First-principles data

| Crystal | Space group | System | Functional | Result | observed |
|---|---|---|---|---|---|
| CsBi5S8 | C2/m | - | DFT-HSE06 | computed min. direct gap 1.69 eV | - |
| La$_3$CdO | Pm$\bar{3}$m, #221 | spin-orbit: if heavy | DFT-r2SCAN | r2SCAN resistivity of a square wire of width 8 nm at 300 K, including any spin-orbit correction 40.5 micro-ohm cm | - |
| Li$_2$MgH$_4$ | Cmmm, #65 | temperature: 300 | Boltzmann equation in r2SCAN+rVV10 | mean phonon Γ/ω at 300 K (r2SCAN BTE) 8.67 % | - |
| BaTa$_2$V$_2$O$_{11}$ | R$\bar{3}$m, #166 | - | r2SCAN with independent particles and HSE06's gap, at 589 nm | Δn at 589 nm (for hν < direct E$_g$) 0.011; real part of the refractive index at 589 nm (provided the direct gap exceeds the photon energy) 2.06 | - |
| BiAlB2O6 | #5 | (10-1) facet | DFT-r2SCAN | γ$_{surf}$ 0.89 J/m2 | - |
| D019 Co$_3$Pt | - | - | DFT-r2SCAN | largest atomic magnetic moment 2.05 μ_B; volume magnetization μ$_{0M}$ 1.47 T; unsigned degree of spin polarisation at E$_F$ 43 %; E(lowest non-FM order) − E(FM) 98 meV per magnetic atom | saturation magnetisation = 1.382 T (hexagonal) |
| ZnAlSbTe | R3m, #160 | - | r2SCAN+rVV10 | ΔE$_f$ -0.25 eV per atom | - |
| ScHf2Sb | I-4 | (100) surface | DFT-r2SCAN | workfunction 3.38 eV | - |